r²SCAN+rVV10 run on isolated tantalum adatom supported on monolayer hexagonal BN (remark: functionals disagree on its spin) finished: nearest N neighbor distance in the transition-state geometry of the most favorable hop = 2.37 Å, vertical distance above the clean surface's outermost atom at the saddle of the minimum-barrier hop = 2.20 Å, QTAIM (Bader) charge at the saddle point of the lowest-barrier hop = 0.29 e, size of the adatom's Hirshfeld spin moment at the activated state of the easiest hop = 2.46 Bohr magnetons
RPBE run on Co adatom on N-covered Co(0001) (θ = 0.25 ML) (remark: the added element's arrangement is assumed) finished: nearest N neighbor distance in the transition-state geometry of the most favorable hop = 1.77 Å, vertical distance above the clean surface's outermost atom at the saddle of the minimum-barrier hop = 0.80 Å, QTAIM (Bader) charge at the saddle point of the lowest-barrier hop = 0.41 e, size of the adatom's Hirshfeld spin moment at the activated state of the easiest hop = 1.55 Bohr magnetons
rev-vdW-DF2 run on a single Zr adatom on θ-TaN(0001), with a full layer of NH in the places of the next N (remark: an idealized termination) finished: nearest N neighbor distance in the transition-state geometry of the most favorable hop = 1.93 Å, vertical distance above the clean surface's outermost atom at the saddle of the minimum-barrier hop = 0.40 Å, QTAIM (Bader) charge at the saddle point of the lowest-barrier hop = 2.00 e, size of the adatom's Hirshfeld spin moment at the activated state of the easiest hop = 0.00 Bohr magnetons
rev-vdW-DF2 run on a single Y adatom on bare tetragonal W2N(001), of the β-Mo2N type (remark: the surface is metastable, as it has a lower form) finished: nearest N neighbor distance in the transition-state geometry of the most favorable hop = 2.73 Å, vertical distance above the clean surface's outermost atom at the saddle of the minimum-barrier hop = 2.01 Å, QTAIM (Bader) charge at the saddle point of the lowest-barrier hop = 1.06 e, size of the adatom's Hirshfeld spin moment at the activated state of the easiest hop = 0.00 Bohr magnetons